Computed values

Formula & Space group & System & Method & Remark & Result \\
\hline
plutonium trichloride & P6_3/m & He_i× center, cell size N_atoms = 24 & r2SCAN+SOC & doubtful & average DOS within approximately ±0.4 eV of the Fermi level 0.670 states/eV per atom \\
O4RuZn (001) & P2/c & film 10.0 angstroms in thickness & PBEsol+DMFT & - & largest paramagnetic-state d-shell local moment at long times 0.846 μB; largest instantaneous d-shell magnetic moment 1.815 μB \\
In3SSe2 & P3m1 & V_Se× center (site 1 of 4), pure-element reservoirs, 48-atom supercell & HSE06+D3(BJ) & doubtful: it includes the strain energy of another functional's geometry & E_form 2.88 eV \\
CrN2Nb2Ta & P4/nmm & Ni_Cr center, 1-in-8 replacement & TM & doubtful: it includes the strain energy of another functional's geometry & substitution energy 1.06 eV \\